Simulation summary

We ran r2SCAN on an excess Ni atom in non-crystalline SnO2 (q = +3, mean over supercells) (remark: a learned potential made the glass) and found that its Bader charge of Ni at the start of migration is 1.44 e, its initial-state total magnetic moment for migration is 1 μ_B, its nearest-neighbor distance of Ni in the initial state of migration is 1.83 angstrom and its strain energy of the amorphous host at the initial state of the hop is 3.94 eV. We ran r2SCAN on migration of the nickel interstitial in cubic ZrC (Fm-3m) and found that its Bader charge of Ni in the lowest-energy configuration is -0.02 e, its local magnetic moment on Ni in the most stable configuration is 0 μ_B, its relaxation volume Ω_rel of the lowest-energy state is 14.6 Å^3, its closest Ni-C contact in the lowest-energy structure is 2.04 angstrom and its closest Ni-Zr contact in the lowest-energy structure is 2.29 angstrom. We ran r2SCAN on r2SCAN+rVV10 geometries on a Ni atom (in C3NiO3; bonded to 3 C, and to 3 Ir of the surface) of the adsorbed product of the step Ni(CO)4 → Ni(CO)3* + CO* on adsorbate-free Ir (111) facet (coverage 0.98 × 10¹⁴ cm⁻²) (remark: the product may have lower forms) and found that its atoms-in-molecules (AIM) charge on Ni in the ground state is 0.43 e, its Ni Bader charge (core-hole state, incl. hole charge) is 0.52 e and its extra electrons in the adsorbate's Bader volumes with the core hole relative to the ground state (overestimate of charge transfer) is 0.85. We ran r2SCAN on an extra Ni atom in amorphous GeSe (charge 0, mean over cells' lowest sites) (remark: a learned potential made the glass) and found that its q_Bader(Ni) is -0.01 e and its total magnetic moment is 0.0 μ_B. We ran r2SCAN on an excess Ni atom in non-crystalline ZrO2 (in the +1 charge state, mean over the most stable site of each cell) (remark: a learned potential made the glass) and found that its q_Bader(Ni) is 0.79 e and its total magnetic moment is 1 μ_B. When an excess Ni atom in non-crystalline Y2Si2O7 (q = 0, mean over supercells) is calculated with r2SCAN (remark: a learned potential made the glass), the Bader charge of Ni at the migration saddle point is 0.18 e, the M_tot at the migration TS is 0.0 μ_B, the d_NN(Ni) at the migration transition state is 1.89 angstrom and the distortion energy of the amorphous matrix at the saddle point for migration is 0.55 eV.